Crystal & Case & Functional & Remark & Result \\
\hline
non-crystalline In-Zn oxide of metal composition In:Zn = 2:1 & O atom (bonded to 2 In and 1 Zn at 1.97 to 2.14 Å), non-defective cell, melt-quench realization 6 & r2SCAN & such values missed their lab check; a learned potential made the glass & quadrupole coupling C_Q of ¹⁷O 2.89 MHz; field-gradient asymmetry η 0.69 \\
amorphous Ga2O3 & O atom (bonded to 3 Ga at 1.88 to 1.93 Å), defect-free, quenched sample 5 & HSE06 on r2SCAN geometries & such values missed their lab check; a learned potential made the glass & quadrupole coupling C_Q of ¹⁷O 5.17 MHz \\
non-crystalline In–Ga–Zn oxide with [In]:[Ga]:[Zn] = 1:3:6 & O atom (bonded to 4 Zn at 1.97 to 2.07 Å), non-defective cell, melt-quench realization 5 & HSE06 on r2SCAN geometries & such values missed their lab check; a learned potential made the glass & quadrupole coupling C_Q of ¹⁷O -3.05 MHz \\
non-crystalline In–Ga–Zn oxide with [In]:[Ga]:[Zn] = 4:1:1 & O atom (bonded to 3 In and 1 Ga; 3.60 Å from the defect) at interstitial H (charge -1; as a hydroxyl; nearest metals Zn at 2.4 Å, In at 2.7 Å, In at 3.1 Å, Ga at 3.1 Å and Ga at 3.2 Å) & LAK on r2SCAN geometries & such values missed their lab check; a learned potential made the glass; it may ionize in a larger cell; metals trap two of the electrons, and in HSE06 such forms are almost never as stable as charge +1; includes a lasting rearrangement of the glass & quadrupole coupling C_Q of ¹⁷O -2.56 MHz \\
non-crystalline In-Zn oxide of metal composition In:Zn = 1:2 & O atom (bonded to 1 In and 2 Zn at 1.90 to 2.09 Å), non-defective cell, melt-quench realization 4 & r2SCAN & such values missed their lab check; a learned potential made the glass & quadrupole coupling C_Q of ¹⁷O 4.55 MHz; field-gradient asymmetry η 0.29 \\
amorphous-phase InGaZnO4 & O atom (bonded to 1 In, 1 Ga and 1 Zn; 2.83 Å from the defect) at an O vacancy with one H 2.3 Å away (charge -1; as H on metal; the missing O was bonded to 3 In and 1 Ga; the metals nearest to the vacant site are In at 1.9 Å, In at 1.9 Å, Ga at 2.1 Å, In at 2.6 Å and Ga at 3.6 Å) & HSE06 on r2SCAN geometries & such values missed their lab check; a learned potential made the glass; it may ionize in a larger cell; metals trap two of the electrons, and in HSE06 such forms are almost never as stable as charge +1; the sign means little, as η is near 1 & quadrupole coupling C_Q of ¹⁷O -5.85 MHz \\
non-crystalline Ga-Zn oxide of metal composition Ga:Zn = 5:1 & O atom (bonded to 3 Ga; 2.85 Å from the defect) at an O vacancy holding two H (charge +2; as one H on metal and a hydroxyl; the missing O was bonded to 3 Ga; nearest metals Ga at 1.8 Å, Ga at 1.8 Å, Ga at 2.5 Å, Ga at 3.3 Å and Ga at 3.4 Å) & r2SCAN & such values missed their lab check; a learned potential made the glass & quadrupole coupling C_Q of ¹⁷O 4.41 MHz; field-gradient asymmetry η 0.73 \\
non-crystalline In–Ga–Zn oxide with [In]:[Ga]:[Zn] = 2:1:3 & O atom (bonded to 1 In, 1 Ga and 1 Zn; 2.81 Å from the defect) at interstitial H (charge +1; as a hydroxyl; nearest metals In at 2.7 Å, In at 2.8 Å, Zn at 2.8 Å, Zn at 2.8 Å and Ga at 3.1 Å) & LAK on r2SCAN geometries & such values missed their lab check; a learned potential made the glass; includes a lasting rearrangement of the glass & quadrupole coupling C_Q of ¹⁷O 5.04 MHz \\
non-crystalline Ga-Zn oxide of metal composition Ga:Zn = 1:2 & O atom (bonded to 2 Ga and 1 Zn at 1.83 to 1.89 Å), non-defective cell, melt-quench realization 3 & r2SCAN & such values missed their lab check; a learned potential made the glass & quadrupole coupling C_Q of ¹⁷O 5.95 MHz; field-gradient asymmetry η 0.30 \\
non-crystalline In–Ga–Zn oxide with [In]:[Ga]:[Zn] = 2:3:1 & O atom (bonded to 3 In and 1 Ga; to 2 In and 1 Ga without the defect; 3.40 Å from the defect) at an O vacancy (charge +2; the missing O was bonded to 1 In and 2 Ga; nearest metals In at 2.0 Å, Ga at 2.3 Å, Ga at 2.5 Å, Ga at 3.5 Å and Ga at 3.7 Å) & LAK on r2SCAN geometries & such values missed their lab check; a learned potential made the glass; includes a lasting rearrangement of the glass & quadrupole coupling C_Q of ¹⁷O -2.64 MHz \\
non-crystalline In-Ga oxide of metal composition In:Ga = 1:5 & O atom (bonded to 3 Ga; 3.41 Å from the defect) at interstitial H (charge +1; as a hydroxyl; nearest metals Ga at 2.2 Å, Ga at 2.5 Å, In at 2.6 Å, Ga at 2.8 Å and Ga at 3.0 Å) & r2SCAN & such values missed their lab check; a learned potential made the glass & quadrupole coupling C_Q of ¹⁷O 4.68 MHz; field-gradient asymmetry η 0.57 \\
amorphous In-Ga-Zn oxide (In:Ga:Zn = 1:1:2) & O atom (bonded to 2 In and 2 Zn; 2.90 Å from the defect) at an O vacancy with one H 3.4 Å away (charge -1; as H on metal; the missing O was bonded to 1 Ga and 3 Zn; the metals nearest to the vacant site are Zn at 1.5 Å, Ga at 1.6 Å, Zn at 2.8 Å, Zn at 3.3 Å and Zn at 3.4 Å) & LAK on r2SCAN geometries & such values missed their lab check; a learned potential made the glass; metals trap two of the electrons, and in HSE06 such forms are almost never as stable as charge +1 & quadrupole coupling C_Q of ¹⁷O 1.86 MHz \\
non-crystalline In-Ga oxide of metal composition In:Ga = 3:1 & O atom (bonded to 2 In and 1 Ga; 3.26 Å from the defect) at interstitial H (charge +1; as a hydroxyl; nearest metals In at 2.6 Å, In at 2.6 Å, In at 2.6 Å, In at 2.8 Å and In at 3.2 Å) & HSE06 on r2SCAN geometries & such values missed their lab check; a learned potential made the glass; includes a lasting rearrangement of the glass & quadrupole coupling C_Q of ¹⁷O 5.87 MHz \\
non-crystalline In–Ga–Zn oxide with [In]:[Ga]:[Zn] = 10:1:1 & O atom (bonded to 3 In at 2.06 to 2.11 Å), non-defective cell, melt-quench realization 5 & HSE06 on r2SCAN geometries & such values missed their lab check; a learned potential made the glass & quadrupole coupling C_Q of ¹⁷O 4.26 MHz \\
non-crystalline Ga-Zn oxide of metal composition Ga:Zn = 1:1 & O atom (bonded to 3 Ga; 3.72 Å from the defect) at interstitial H (charge +1; as a hydroxyl; nearest metals Zn at 2.4 Å, Ga at 2.4 Å, Zn at 2.4 Å, Ga at 2.6 Å and Zn at 3.0 Å) & LAK on r2SCAN geometries & such values missed their lab check; a learned potential made the glass & quadrupole coupling C_Q of ¹⁷O 5.02 MHz \\
amorphous In-Zn oxide (In:Zn = 5:1) & O atom (neighbours In at 2.06 Å (which has 5 O), Zn at 2.07 Å (4 O), In at 2.22 Å (6 O), In at 2.26 Å (5 O); 2.63 Å from the defect) at interstitial H (charge -1; as H on metal; nearest metals In at 1.8 Å, In at 2.3 Å, In at 2.5 Å, In at 3.1 Å and In at 3.1 Å) & HSE06 on r2SCAN geometries & such values missed their lab check; a learned potential made the glass; usually not the lowest form at this charge; includes a lasting rearrangement of the glass & quadrupole coupling C_Q of ¹⁷O -1.76 MHz; field-gradient asymmetry η 0.69 \\
non-crystalline In–Ga–Zn oxide with [In]:[Ga]:[Zn] = 1:2:1 & O atom (bonded to 2 Ga and 1 Zn at 1.83 to 1.96 Å), non-defective cell, melt-quench realization 8 & HSE06 on r2SCAN geometries & such values missed their lab check; a learned potential made the glass & quadrupole coupling C_Q of ¹⁷O 5.19 MHz \\
non-crystalline In-Ga oxide of metal composition In:Ga = 1:1 & O atom (bonded to 1 In and 2 Ga at 1.88 to 2.15 Å), non-defective cell, melt-quench realization 6 & HSE06 on r2SCAN geometries & such values missed their lab check; a learned potential made the glass & quadrupole coupling C_Q of ¹⁷O 5.84 MHz \\
non-crystalline In–Ga–Zn oxide with [In]:[Ga]:[Zn] = 1:4:1 & O atom (bonded to 3 Ga; 3.47 Å from the defect) at interstitial H (charge -1; as H on metal; nearest metals Ga at 1.7 Å, Zn at 1.9 Å, Zn at 2.6 Å, Ga at 3.1 Å and Ga at 3.3 Å) & r2SCAN & such values missed their lab check; a learned potential made the glass; usually not the lowest form at this charge & quadrupole coupling C_Q of ¹⁷O 5.85 MHz; field-gradient asymmetry η 0.28 \\
amorphous In-Ga oxide (In:Ga = 2:1) & O atom (bonded to 3 In and 1 Ga; 2.59 Å from the defect) at an O vacancy (charge +2; the missing O was bonded to 1 In and 2 Ga; nearest metals Ga at 2.1 Å, In at 2.2 Å, Ga at 2.6 Å, Ga at 2.8 Å and In at 3.6 Å) & r2SCAN & such values missed their lab check; a learned potential made the glass; includes a lasting rearrangement of the glass & quadrupole coupling C_Q of ¹⁷O 3.50 MHz; field-gradient asymmetry η 0.29 \\
non-crystalline In–Ga–Zn oxide with [In]:[Ga]:[Zn] = 3:1:1 & O atom (bonded to 2 In and 1 Zn; 2.82 Å from the defect) at an O vacancy (charge +2; the missing O was bonded to 3 In; nearest metals In at 2.2 Å, In at 2.5 Å, In at 3.1 Å, Ga at 3.5 Å and In at 3.5 Å) & HSE06 on r2SCAN geometries & such values missed their lab check; a learned potential made the glass & quadrupole coupling C_Q of ¹⁷O -6.15 MHz \\
non-crystalline In–Ga–Zn oxide with [In]:[Ga]:[Zn] = 2:1:2 & O atom (neighbours Ga at 1.81 Å (which has 4 O), Ga at 1.83 Å (4 O), Zn at 1.93 Å (4 O); 2.66 Å from the defect) at interstitial H (charge -1; as H on metal; nearest metals In at 1.8 Å, In at 2.2 Å, Ga at 2.7 Å, Zn at 2.8 Å and Ga at 2.9 Å) & r2SCAN & such values missed their lab check; a learned potential made the glass; usually not the lowest form at this charge & quadrupole coupling C_Q of ¹⁷O 5.14 MHz; field-gradient asymmetry η 0.08 \\
non-crystalline In-Ga oxide of metal composition In:Ga = 1:2 & O atom (bonded to 1 In and 2 Ga; 2.79 Å from the defect) at an O vacancy holding one H (charge -1; as H on metal; the missing O was bonded to 2 In and 1 Ga; nearest metals Ga at 1.6 Å, In at 2.4 Å, In at 2.5 Å, Ga at 3.2 Å and Ga at 3.4 Å) & LAK on r2SCAN geometries & such values missed their lab check; a learned potential made the glass; metals trap two of the electrons, and in HSE06 such forms are almost never as stable as charge +1; includes a lasting rearrangement of the glass & quadrupole coupling C_Q of ¹⁷O 4.82 MHz \\
non-crystalline In-Zn oxide of metal composition In:Zn = 1:3 & O atom (bonded to 2 In and 2 Zn; 3.81 Å from the defect) at interstitial H (charge +1; as a hydroxyl; nearest metals Zn at 2.4 Å, Zn at 2.4 Å, Zn at 2.6 Å, In at 2.6 Å and In at 2.9 Å) & r2SCAN & such values missed their lab check; a learned potential made the glass; the sign means little, as η is near 1 & quadrupole coupling C_Q of ¹⁷O -1.88 MHz; field-gradient asymmetry η 0.97 \\